- alpha-stannous oxide, complex formed by an O vacancy defect and a K substitutional on Sn, charge +1, atom: K with 3 O at 2.60 to 2.62 Å, part of the defect: HSE06 ΔSCF on r2SCAN geometries (remark: such values missed their lab check, which had only other elements) ΔEB(K 2p) relative to K_Sn (q = -1) 0.79 eV